Compound, Case, Method, Remark, Result
OH-terminated amorphous TiO2 (4.1 OH nm⁻²), "reaction butanal → butanal* (bound by its C and its O), 1.46 nm² surface unit cell, gas-phase pressure of 10 Pa", transition-state theory on rev-vdW-DF2//r2SCAN+rVV10, this method missed its lab check on sticking probabilities; one patch of a glass that a learned potential made; with estimated vibrations, log10(k/s⁻¹) from the adsorbed state at 250 °C 8.1
"amorphous Si3N4, surface groups: 4.3 NH2/nm² + 4.3 NH/nm²", "reaction Mo(CO)6 → MoC6O6(NH2)* (in which the surface's Si-N bond parts, with what it took from the surface in brackets) at a full inhibitor layer of butyltrihydroxysilane (bound by Si(nBu)(OH)3 + NH2* → SiC4H11O3* + NH3; 3.4 per nm²), 1.16 nm² surface unit cell, gas-phase pressure of 10 Pa", transition-state theory on rev-vdW-DF2//r2SCAN+rVV10, "not checked against measurements; from a constrained structure, not a true saddle; its edge-sharing tetrahedra may be unusually reactive; one patch of a glass that a learned potential made; the slab has a lower form; with estimated vibrations", log10(k/s⁻¹) from the adsorbed state at 250 °C -30.5
OH-terminated amorphous HfO2 (6.7 OH nm⁻²), "reaction O-[C3H9Si]* + Hf(NMe2)4 → O-Hf(NMe2)3* + [C3H9Si]NMe2 (Hf(NMe2)4 = tetrakis(dimethylamido)hafnium) at a full inhibitor layer of hexamethyldisilazane (bound by SiMe3(NHSiMe3) + H* → SiC3H9* + SiC3H11N; 2.5 per nm²), less one molecule per cell,, 1.19 nm² surface unit cell, gas-phase pressure of 10 Pa", transition-state theory on ωB97M-V//r2SCAN+rVV10, "not checked against measurements; from a constrained structure, not a true saddle; one patch of a glass that a learned potential made; other bonds change too; with estimated vibrations", log10(k/s⁻¹) from the adsorbed state at 250 °C -0.7
"methylated amorphous SiO2 (a model of SiOCH), with 2.8 Si-CH3 and 1.4 OH per nm², carrying the product of C-H* + RuO4 → C-(RuO4·H)*", "reaction RuO2(OH)(μ-O)* + H2 → RuHO2(μ-O)* + H2O, 1.45 nm² surface unit cell, gas-phase pressure of 10 Pa", transition-state theory on HSE06-D3(BJ)//r2SCAN+rVV10, not checked against measurements; one patch of a glass that a learned potential made; the slab may have a lower form; with estimated vibrations, log10(k/s⁻¹) from the adsorbed state at 250 °C -2.0
clean TiN(100), "reaction [C4H9O3P]H* + MoOCl4 → [C4H9O3P]MoOCl3* + HCl at a full inhibitor layer of butylphosphonic acid (bound by BuPO3H2 → PC4H10O3* + ½ H2; 5.6 per nm²), 1.78 nm² surface unit cell, gas-phase pressure of 10 Pa", transition-state theory on rev-vdW-DF2//r2SCAN+rVV10, "not checked against measurements; each molecule is taken to wait as the bound ion; from a constrained structure, not a true saddle; its electronic state is in doubt; the adsorbed precursor is ionized, so this holds only at about one per cell; with estimated vibrations", log10(k/s⁻¹) from the adsorbed state at 400 °C -37.1
OH-terminated amorphous Al2O3 (7.2 OH nm⁻²), "reaction O-H* + MoO2Cl2 → O-MoO2Cl* + HCl at a full inhibitor layer of 1-octanethiol (bound by OctSH + OH* → C8H17S* + H2O; 4.5 per nm²), less one molecule per cell,, 1.11 nm² surface unit cell, gas-phase pressure of 10 Pa", transition-state theory on optB88-vdW//r2SCAN+rVV10, not checked against measurements; one patch of a glass that a learned potential made; the slab has a lower form; with estimated vibrations, log10(k/s⁻¹) from the adsorbed state at 400 °C 7.6
bare Ru(0001), "reaction MeSH → CH3S* + H* (MeSH = methanethiol), 1.01 nm² cell, gas at 10 Pa", transition-state theory on optB88-vdW//r2SCAN+rVV10, r2SCAN+rVV10 missed its lab check on sticking probabilities; with estimated vibrations, log10(k/s⁻¹) from the adsorbed state at 250 °C 10.8
"Si(100)-(2×1), with one H on each dimer atom", "reaction PH2(tBu) → PH2* + tBu* (opening one of the surface's Si-Si bonds; PH2(tBu) = (tert-butyl)phosphine), 1.18 nm² cell, gas at 10 Pa", transition-state theory on HSE06-D3(BJ)//r2SCAN+rVV10, r2SCAN+rVV10 missed its lab check on sticking probabilities; with estimated vibrations, log10(k/s⁻¹) from the adsorbed state at 250 °C -8.2
"W (110), bare", "reaction [S]* + Hf(NEtMe)4 → NEtMe* + [S]Hf(NEtMe)3* (Hf(NEtMe)4 = tetrakis(ethylmethylamido)hafnium) at a full inhibitor layer of butanethiol (bound by BuSH → C4H9* + S* + ½ H2; 2.7 per nm²), 1.48 nm² surface unit cell, gas-phase pressure of 10 Pa", transition-state theory on rev-vdW-DF2//r2SCAN+rVV10, not checked against measurements; an unconfirmed saddle; its electronic state is in doubt; with estimated vibrations, log10(k/s⁻¹) from the adsorbed state at 250 °C -5.7
"Cu (111), bare", "reaction Hf(MeCp)2Me(OMe) → Hf(MeCp)2(OMe)* + Me* (Hf(MeCp)2Me(OMe) = methoxo(methyl)bis(methylcyclopentadienyl)hafnium) at a full inhibitor layer of acetic acid (bound by AcOH → C2H3O2* + ½ H2; 6.7 per nm²), less one molecule per cell,, 1.48 nm² surface unit cell, gas-phase pressure of 10 Pa", transition-state theory on optB88-vdW//r2SCAN+rVV10, "not checked against measurements; an unconfirmed saddle; the inhibitors move aside, over an unknown barrier; with estimated vibrations", log10(k/s⁻¹) from the adsorbed state at 250 °C -2.2